First-principles data

With r²SCAN on r²SCAN+rVV10 geometries, we obtain for a surface Zn atom (bonded to 4 O, and to O of the adsorbate; 1.4 Å below the adsorbate-free surface's top heavy atom) beside reacted HCOOH (split into CHO2 (on Zn) and H (on O)) on hydroxylated wurtzite ZnO(10$\bar{1}$0) bearing terminal OH, bridging OH and H$_2$O at 3.0, 3.0 and 3.0 per nm² respectively (coverage 0.75 per nm²) (remark: other products may be lower) a ground-state Bader charge of Zn of 1.34 e and a Q$_{Bader}$ of Zn (final state, incl. core-hole charge) of 1.94 e.